DFT results

Crystal	Space group	System	Theory	Result
bare Cu(100) slab	-	O atom (bonded to O, and to 2 Cu of the surface; one of 2 alike) of intact adsorbed O2, θ = 0.99 nm⁻²	r2SCAN+rVV10	r(O-O) 1.50 Å; oxygen–copper bond distance to the surface 1.93 Å; height above the topmost non-hydrogen atom of the adsorbate-free surface 1.4 Å
bixbyite In2O3	Ia-3	O_i-Ga_In associate, q = +1, point group C1	HSE06 at r2SCAN's lattice	O-O bond distance at the defect site 1.311 Å